DFT results

Q: What does PET-OMat-S (machine-learned potential) give for BaHfAs2 (P63/mmc)?
A: The elastic stiffness c44 is 49.14 GPa, the Hill-averaged Poisson ratio is 0.259, the longitudinal wave velocity of the polycrystalline aggregate is 3.947 km/s, the v_t (polycrystal) is 2.250 km/s and the θ_D from the mean sound velocity is 248.8 K.

Task: estimate the PET-OMAD-S (machine-learned potential) result for Sc3Ir2Cu (P4/mmm).
Answer: elastic stiffness c44 75.51 GPa, Hill-averaged Poisson ratio 0.293, longitudinal wave velocity of the polycrystalline aggregate 4.629 km/s, v_t (polycrystal) 2.504 km/s and θ_D from the mean sound velocity 327.6 K

Task: estimate the DFT-HSE06 result for ordered Ba0.5Ca0.5As (P-6m2).
Answer: elastic stiffness c44 26.86 GPa, Hill-averaged Poisson ratio 0.245, longitudinal wave velocity of the polycrystalline aggregate 4.189 km/s, v_t (polycrystal) 2.433 km/s and θ_D from the mean sound velocity 254.5 K

Task: estimate the PET-OMat-S (machine-learned potential) result for CoPtCu (I4mm).
Answer: elastic stiffness c44 108.7 GPa, Hill-averaged Poisson ratio 0.301, longitudinal wave velocity of the polycrystalline aggregate 4.626 km/s, v_t (polycrystal) 2.466 km/s and θ_D from the mean sound velocity 349.3 K

Q: What does DFT-r2SCAN give for ScAgSe2 (P-3m1)?
A: The elastic stiffness c44 is 12.51 GPa, the Hill-averaged Poisson ratio is 0.357, the longitudinal wave velocity of the polycrystalline aggregate is 4.065 km/s, the v_t (polycrystal) is 1.914 km/s and the θ_D from the mean sound velocity is 229.5 K.

Q: What does DFT-PBEsol give for MgAg2Cu (Fm-3m)?
A: The elastic stiffness c44 is 64.05 GPa and the Hill-averaged Poisson ratio is 0.400.

Task: estimate the DFT-r2SCAN result for CdInPSe (R3m).
Answer: elastic stiffness c44 20.50 GPa, Hill-averaged Poisson ratio 0.322, longitudinal wave velocity of the polycrystalline aggregate 4.235 km/s, v_t (polycrystal) 2.170 km/s and θ_D from the mean sound velocity 241.0 K

Task: estimate the MACE-MPA-0 (machine-learned potential) result for ordered La4As2.5P0.5 (I-4).
Answer: elastic stiffness c44 25.41 GPa and Hill-averaged Poisson ratio 0.249

Q: What does MACE-MPA-0 (machine-learned potential) give for BaB2GeO6 (R-3)?
A: The elastic stiffness c44 is 34.21 GPa and the Hill-averaged Poisson ratio is 0.296.

Task: estimate the MACE-MPA-0 (machine-learned potential) result for MnCo5Ga4 (P4/mmm).
Answer: elastic stiffness c44 115.6 GPa, Hill-averaged Poisson ratio 0.285, longitudinal wave velocity of the polycrystalline aggregate 5.739 km/s, v_t (polycrystal) 3.147 km/s and θ_D from the mean sound velocity 456.9 K

Q: What does GFN1-xTB (tight binding) give for Co4NiSi10 (I4/mmm)?
A: The elastic stiffness c44 is 51.81 GPa and the Hill-averaged Poisson ratio is 0.376.

Task: estimate the PET-MAD-S 1.6 (machine-learned potential) result for NaPoSe2 (I41/amd).
Answer: elastic stiffness c44 12.30 GPa, Hill-averaged Poisson ratio 0.285, longitudinal wave velocity of the polycrystalline aggregate 3.384 km/s, v_t (polycrystal) 1.854 km/s and θ_D from the mean sound velocity 205.1 K

Q: What does EAM (force field) give for Ti4AgAl5 (P4/mmm)?
A: The elastic stiffness c44 is 26.92 GPa, the Hill-averaged Poisson ratio is 0.360, the longitudinal wave velocity of the polycrystalline aggregate is 4.953 km/s, the v_t (polycrystal) is 2.319 km/s and the θ_D from the mean sound velocity is 300.2 K.

Task: estimate the EAM (force field) result for CoAg2Cu3 (P-3m1).
Answer: elastic stiffness c44 30.13 GPa, Hill-averaged Poisson ratio 0.372, longitudinal wave velocity of the polycrystalline aggregate 4.245 km/s, v_t (polycrystal) 1.919 km/s and θ_D from the mean sound velocity 267.9 K

Q: What does PET-MAD-S 1.6 (machine-learned potential) give for Cs2MgBr4 (I4/mmm)?
A: The elastic stiffness c44 is 3.77 GPa, the Hill-averaged Poisson ratio is 0.304, the longitudinal wave velocity of the polycrystalline aggregate is 2.618 km/s, the v_t (polycrystal) is 1.389 km/s and the θ_D from the mean sound velocity is 138.8 K.

Task: estimate the PET-OMAD-S (machine-learned potential) result for Rb2NaP (P6_3/mmc).
Answer: elastic stiffness c44 9.96 GPa, Hill-averaged Poisson ratio 0.257, longitudinal wave velocity of the polycrystalline aggregate 3.096 km/s, v_t (polycrystal) 1.771 km/s and θ_D from the mean sound velocity 182.5 K